Calculated properties

Within DFT (r2SCAN), TaPtGa (F-43m) is found to have a density of 13.60 g/cc, a decomposition energy ΔE_d (compound minus competing phases) of -92 meV/atom and an E_coh of 6.15 eV per atom.

La4O4(O2)3 (C2/m) was studied in DFT (r2SCAN), where its E_form equals -2.61 eV per atom.

Sc2WO6 (P312) was studied in r²SCAN+U, where its volume per atom equals 11.7 Å3/atom.

Within DFT (r2SCAN), the (001) surface of Cu2In2TeS3 (C2) is found to have a surface energy per unit area of 0.43 J m-2.